{"compound": "MgTi5", "space_group": "No. 187", "system": "P = 5 GPa", "method": "HSE03", "cell volume per atom [Å³ per atom]": 17.2}